According to ωB97X-D3(BJ), gaseous SnHCl3 (name: trichlorohydridotin) has a net Hirshfeld charge on the Sn atom of 0.55 e, a net Hirshfeld charge on the H atom of -0.04 e and a Hirshfeld partial charge on each chlorine atom of -0.17 e.

At the ωB97X-D3(BJ) level, gaseous SnClBr (name: bromochlorotin) shows a net Hirshfeld charge on the Sn atom of 0.46 e, a net Hirshfeld charge on the Cl atom of -0.24 e and a net Hirshfeld charge on the Br atom of -0.21 e.

At the ωB97X-D3(BJ) level, gaseous SnH3(NEt2)⁺ (doublet, cation of: (diethylamido)trihydridotin) shows a net Hirshfeld charge on the Sn atom of 0.57 e, a Hirshfeld charge per terminal H on the central Sn atom of -0.04 e, a Hirshfeld charge on the NEt2 ligand of 0.55 e, a spin population (Hirshfeld) of the tin atom of 0.02, a Hirshfeld spin population per terminal H on the central Sn of 0.01 and a diethylamido ligand spin population (Hirshfeld) of 0.96.

According to ωB97X-D3(BJ), gaseous SnOF2 (name: difluorooxotin) has a net Hirshfeld charge on the Sn atom of 0.95 e, a net Hirshfeld charge on the O atom of -0.43 e and a Hirshfeld partial charge on each fluorine atom of -0.26 e.